Calculated properties

| crystal | space group | theory | remark | formation energy [eV/atom] |
|---|---|---|---|---|
| Al4As3Sb | R3m | LDA | doubtful: it includes the strain energy of another functional's geometry | -0.35 |